Simulation summary

Crystal & Symmetry & System & Functional & Remark & Specific surface energy [J m⁻²] \\
\hline
(11-20) WC-type NNb surface & - & thickness t = 4.4 Å & PET-OMat-S (machine-learned potential) & - & 2.65 \\
(100) CaClMoS2 surface & I-4m2 & thickness t = 3.8 Å & PBE & doubtful: it includes the strain energy of another functional's geometry & 0.59 \\